DFT results

| formula | symmetry | functional | formation energy from the elements [eV atom⁻¹] |
|---|---|---|---|
| VW2GaB4 | Pmmm | r2SCAN | -0.35 |